First-principles data

[r2SCAN] tetragonal F2H4InLu (I4/mmm, tetragonal): conduction-band effective mass = 0.34 m_0
[PBEsol] rhombohedral AuNiSn6 (R-3, rhombohedral): lowest ω_opt(Γ) (< 0 if imaginary) = 34.18 1/cm
[LDA] NiAs-type barium oxide: atomic volume = 19.5 A^3/atom
[r2SCAN] trigonal CdCoFe (P3m1, trigonal): total magnetic moment per atom = 1.48 μB per atom
[rMS-RPBEl] tetragonal Ga2HfNb2Zr (P4/mmm, tetragonal): density of electronic states g(E) within roughly 0.4 eV on either side of the Fermi level = 0.758 states/eV per atom
[r2SCAN] orthorhombic AgKO2 (Pmmm, orthorhombic), -3% biaxial strain in the (001) plane: atomic volume = 15.0 A^3/atom
[LDA] rhombohedral AsInMgSe (R3m, rhombohedral): conduction-band effective mass = 0.05 m_0
[HSE06] tetragonal B3In2N5 (I-4m2, tetragonal), at 2 GPa (remark: doubtful): hole conductivity effective mass (directional harmonic mean) = 0.619 m_0
[r2SCAN] La8Cu2Ag (C2/m), -0.8% biaxial strain in the (010) plane: a = 18.72 Å, lattice parameter b = 5.322 Å, c = 7.073 Å, D_calc = 6.675 g/cm^3, avg. NN distance rNN = 2.957 Å, min. La–1NN distance = 2.826 Å
[r2SCAN] MgHg3Te4 (P-43m): G_VRH = 13.74 GPa, modulus of elasticity (Hill average) = 36.91 GPa, C11 = 50.06 GPa, C12 = 33.98 GPa, C44 = 19.66 GPa
[HSE12] Mn2C (Pnnm), spins up-up-down-down (remark: doubtful: it includes the strain energy of another functional's geometry): energy relative to the solution from a ferromagnetic initial guess = 379.8 meV per Mn atom
[LDA] orthorhombic AsGa4PSb2 (Amm2, orthorhombic), at 1 GPa: atomic volume = 24.1 A^3/atom
[PBEsol] Au4AgSn (Cmmm): atomic volume = 18.0 A^3/atom
[HSE06] tetragonal Cd2S2SeSn (I4mm, tetragonal), -0.75% biaxial strain in the (110) plane: density of electronic states g(E) within roughly 0.2 eV on either side of the Fermi level = 0.078 states/eV per atom
[r2SCAN] NaLiBa2Nb4O12 (I4/mmm): density of electronic states g(E) within roughly 0.4 eV on either side of the Fermi level = 0.179 states/eV per atom
[PBEsol] trigonal Hg3Pb3S4Te2 (P3m1, trigonal): formation enthalpy = -0.19 eV/atom
[PET-OMat-S (machine-learned potential)] tetragonal C2Nb2Ti (P4/mbm, tetragonal): G_VRH = 130.5 GPa, modulus of elasticity (Hill average) = 330.6 GPa, C11 = 406.8 GPa, C12 = 133.2 GPa, C13 = 155.6 GPa, C33 = 425.5 GPa
[HISS] tetragonal TaV7 (I4/mmm, tetragonal), at 4 GPa: density of electronic states g(E) within roughly 0.2 eV on either side of the Fermi level = 1.065 states/eV per atom
[PBEsol] monoclinic Pb5SeSnTe5 (Cm, monoclinic): atomic volume = 32.1 A^3/atom
[HSE06] tetragonal NiSe4Y5 (I4/m, tetragonal), +1.6% biaxial strain in the (001) plane: density of electronic states g(E) within roughly 0.2 eV on either side of the Fermi level = 0.594 states/eV per atom, strain energy per atom = 6.043 meV/atom, average in-plane normal stress (+ tensile, − compressive) = 2.391 GPa
[LDA] trigonal HfPtS6V (P-31m, trigonal): density of electronic states g(E) within roughly 0.4 eV on either side of the Fermi level = 0.371 states/eV per atom, near-EF spin polarization = 55.34 %, maximum local spin moment = 0.951 μB
[PET-MAD-S 1.6 (machine-learned potential)] Pd4Zn3Ag2 (Immm) (remark: without LO-TO splitting): highest Γ-point phonon frequency = 207 1/cm
[PET-OMat-S (machine-learned potential)] Al8P2As4BiSb (I-42m): formation enthalpy = -0.36 eV/atom
[DD-RSH-CAM] C4H12Br6O4Ta2 (P-1), -4.5% biaxial strain in the (001) plane, other dimensions held: calculated energy gap = 4.89 eV